Computed values

Formula, System, Functional, Result
TS1 structure on the aqueous-phase pathway for In–N scission of InCl₂(H₂O)-NHIn(OH)₂(H₂O) (a molecular model of InN) by the HF₂⁻ anion, "3 further explicit waters, etchant at 1 mol/L, a path on which the metal first binds the new group; at this point: In-F forms", ωB97M-V/SMD//B3LYP-D4, In-N Wiberg bond order (bond to the leaving group) 0.50; intrinsic atomic orbital charge on the central In 1.30 e; intrinsic atomic orbital charge on the leaving N -1.00 e; In-F Wiberg bond order (forming bond) 0.07
"first transition structure for solution-phase (water) oxidation of the In–N linkage of In(OH)₂(H₂O)–NH₂, a cluster model of InN, by H₂O₂", "3 further explicit waters, etchant at 1 mol/L, multistep oxidation; at this point: In-O forms and H transfer", ωB97M-V/SMD//B3LYP-D4, In-N Wiberg bond order (bond to the leaving group) 0.36; intrinsic atomic orbital charge on the central In 1.58 e; intrinsic atomic orbital charge on the leaving N -0.80 e; In-O Wiberg bond order (forming bond) 0.21